Calculations on NaPbSeI (R3m, no. 160) with HSE06 yield a calculated band gap of 2.6 eV.
With r2SCAN, we obtain for LiNaGeF₆ (P312, no. 149) a calculated band gap of 7.4 eV.
With LDA, we obtain for Li₄Ba₂Ca₂SbAs₃ (Cm, no. 8) (remark: doubtful: it includes the strain energy of another functional's geometry) an energy of mixing from Li2BaCaAs2 and Li2BaCaSb2 in the P-3m1 structure of 10.33 meV/atom.
With LAK, we obtain for LaRuZn (P-6m2, no. 187) a density of states within about 0.2 eV of the Fermi level of 0.527 states/eV per atom.
Calculations on GaAl₂Sb₃ (I-4m2, no. 119) (at 0.5 GPa) with PET-OMat-S (machine-learned potential) yield a lowest optical phonon at the zone centre (negative if imaginary) of 59.15 cm⁻¹, a mean lattice thermal conductivity at 300 K of 29.83 W/(m K), a lattice thermal conductivity across the c axis at 300 K of 32.19 W/(m K) and a mean lattice thermal conductivity at 300 K with a single isotope of each element of 30.31 W/(m K).
With HSE06+BSE, we obtain for BaHCl (P4/nmm, no. 129) a refractive index at 589 nm with excitons of 1.993.
Calculations on Rb₃K₃TeS₂Se₃ (R3, no. 146) (uniaxially strained by -0.75% along [1-100]) with r2SCAN (remark: without LO-TO splitting) yield a highest zone-center phonon frequency of 360 cm-1.
With WC, we obtain for Mg₂CdSe₂Te (Cmc2₁, no. 36) (-3% axial strain along [100] at fixed cross-section) an energy relative to the unstrained cell of 5.386 meV/atom and a uniaxial stress, positive in tension of -1.993 GPa.
With vdW-DF, we obtain for W2P3 (P-6m2) a lowest optical phonon at the zone centre (negative if imaginary) of 104.8 cm⁻¹.
Calculations on CsIrS₂ (R3m, no. 160) with PBEsol (remark: without LO-TO splitting) yield a highest zone-center phonon frequency of 340 cm-1.
Calculations on RbCN (Pmmn, no. 59) with PBEsol (remark: without LO-TO splitting) yield a highest zone-center phonon frequency of 2114 cm-1.
Calculations on Ca₄Sn₃As₅ (Cm, no. 8) with r2SCAN yield a formation energy of -0.7 eV/atom.
With LDA, we obtain for TiCuAl₂ (Fm-3m, no. 225) a calculated band gap of 0.0 eV.
Calculations on GaAl₃P₃As (Pmm2, no. 25) with HSE06 (remark: doubtful: it includes the strain energy of another functional's geometry) yield a formation energy of -0.6 eV/atom.
With AM05, we obtain for Li2CdSnTeSe3 (Cm) (remark: doubtful: it includes the strain energy of another functional's geometry) an energy of mixing from Li2CdSnTe4 and Li2CdSnSe4 in the I-42m structure of 5.009 meV/atom.
Calculations on Cu₂AgAu (P2/m, no. 10) with r2SCAN (remark: without LO-TO splitting) yield a highest zone-center phonon frequency of 214 cm-1.
Calculations on AgAu (P4/nmm, no. 129) (lattice fixed to that of AgIn) with LAK yield a density of states within about 0.2 eV of the Fermi level of 0.276 states/eV per atom.
With HSE06+D3(BJ), we obtain for Sb2S3 (P-1) a calculated smallest direct gap of 2.690 eV. Experimentally, Sb2S3 (Pnma) has a smallest direct gap of 1.72 eV (single crystal, direct, optical absorption).
With SG4, we obtain for Ti₂LiSn (Cmmm, no. 65) a density of states within about 0.4 eV of the Fermi level of 1.080 states/eV per atom.
With N12, we obtain for Cs₂KNaOI₂ (Immm, no. 71) ((001) biaxial strain, ε = -2.4%) a mean electronic relative permittivity of 3.170 and a long-wavelength refractive index (mean over directions) of 1.780.
Calculations on MgCdHgZnTe4 (Pm) with PBEsol yield a volume of 32 Å³/atom.
With HSE06, we obtain for Sr₂Al₄Te₅Se₃ (P1, no. 1) a calculated band gap of 2.6 eV.
With MACE-MPA-0 (machine-learned potential), we obtain for SiSn (P6₃mc, no. 186) (-1.5% (0001) biaxial strain, out-of-plane dimension fixed) an energy relative to the unstrained cell of 6.422 meV/atom and a mean in-plane stress, positive in tension of -2.627 GPa.
With PET-OMAD-S (machine-learned potential), we obtain for AlSnS₂ (R-3m, no. 166) (remark: without LO-TO splitting) a highest zone-center phonon frequency of 416 cm-1.
Calculations on RbLi₂BiBr₆ (R-3, no. 148) with LDA yield a calculated band gap of 3.2 eV.
Calculations on ZrNbRuC (P6₃mc, no. 186) with r2SCAN yield a volume of 15 Å³/atom.
Calculations on Be4IrTl (F-43m) with PBEsol yield a Poisson's ratio (Hill average) of 0.322, a longitudinal speed of sound in a polycrystal of 4.834 km/s, a transverse speed of sound in a polycrystal of 2.480 km/s and an elastic Debye temperature of 372.1 K.
With PET-MAD-S 1.6 (machine-learned potential), we obtain for Sr₃SSe₂ (P-3m1, no. 164) an elastic constant C44 of 38.37 GPa, a Poisson's ratio (Hill average) of 0.227, a longitudinal speed of sound in a polycrystal of 4.601 km/s, a transverse speed of sound in a polycrystal of 2.736 km/s and an elastic Debye temperature of 291.1 K.
With PBEsol, we obtain for BeCdHgZnS4 (Pm) a bulk modulus of 72 GPa.
Calculations on Au₅AgGa (P4/mmm, no. 123) with PET-OMAD-S (machine-learned potential) yield a volume of 17 Å³/atom.
With LDA, we obtain for Ba₂ZrPtO₆ (Fm-3m, no. 225) a Poisson's ratio (Hill average) of 0.274, a longitudinal speed of sound in a polycrystal of 6.306 km/s, a transverse speed of sound in a polycrystal of 3.521 km/s and an elastic Debye temperature of 493.3 K.
With PBEsol, we obtain for W2IrAg (Pmmm) a Poisson's ratio (Hill average) of 0.291, a longitudinal speed of sound in a polycrystal of 5.063 km/s, a transverse speed of sound in a polycrystal of 2.750 km/s and an elastic Debye temperature of 368.8 K.